DFT results

Formula	Method	Remark	Result
cubic Cu(110)/rhombohedral ZnSnF6(01-12) stack, lattice match 2	r²SCAN+rVV10 with HSE06 band edges	this method failed a lab check: a barrier's change between two metals on one substrate	electron barrier 0.162 eV; hole barrier 6.16 eV
film of monoclinic CuAl(10-1) on rhombohedral Al2O3(0001)	r²SCAN+rVV10	this method failed a lab check: work of separation	work of separation 1.84 J/m²
hexagonal MoS2(0001)/cubic CdSe(111)A heterostructure	r²SCAN+rVV10 with HSE06 band edges	-	valence offset (film less substrate) 0.543 eV; conduction offset (film less substrate) 0.599 eV
Pnma PtGe(001) on Fm-3m Au(111)	r²SCAN+rVV10	-	work of separation 2.00 J/m²; shortest distance across 2.42 Å; contact potential -0.527 eV